DFT results

At the r2SCAN with HSE06 band edges level, gadolinium incorporated on the aluminum sublattice in InAlP₂ (P4̄m2) shows an only stable charge of 0.00 e. At the DD-RSH-CAM level, Sr on Pb's site in rock-salt PbSe (Fm-3m) (remark: this method missed its lab check) shows an only stable charge of 0.00 e. According to DD-RSH-CAM, gadolinium incorporated on the aluminum sublattice in Al₈SbAs₇ (F4̄3m) (site 16e of an ordered alloy, 4 As neighbours, ⟨d⟩ = 2.48 Å) has an only stable charge of 0.00 e. According to HSE06 hybrid DFT, beryllium incorporated on the zinc sublattice in Zn₄SeS₃ (P4̄3m) (chemically ordered alloy) has an only stable charge of 0.00 e. At the HSE06 hybrid DFT level, phosphorus incorporated on the bismuth sublattice in BiSbTe₃ (P2/m) (chemically ordered alloy) (remark: this method missed its lab check) shows an only stable charge of 0.00 e. At the DD-RSH-CAM level, phosphorus incorporated on the arsenic sublattice in monoclinic As₂Se₃ (4e position, CN = 3 (Se), average neighbour distance 2.42 Å) shows an only stable charge of 0.00 e. At the r2SCAN with HSE06 band edges level, erbium incorporated on the gallium sublattice in Ga₃AlP₄ (P4̄3m) (chemically ordered alloy) shows an only stable charge of 0.00 e. At the DD-RSH-CAM level, interstitial potassium in cristobalite-like GeSe₂ (I4̄2d) (remark: a lower state may be missing; the carriers may be the host's own; a further charge may be stable; this method missed its lab check) shows an only stable charge of 1 e.